Computed values

CrAu5 [#12], +1% uniaxial strain parallel to [001]
functional: PBEsol+DMFT
largest long-lived d-shell local moment in the paramagnetic state: 4.425 μ_B
instantaneous d-shell moment (maximum over sites): 4.494 μ_B

rhombohedral MoS2, applied [11-20]–[0001] shear of +2.25%
functional: PBEsol+DMFT
largest long-lived d-shell local moment in the paramagnetic state: 0.000 μ_B
instantaneous d-shell moment (maximum over sites): 1.718 μ_B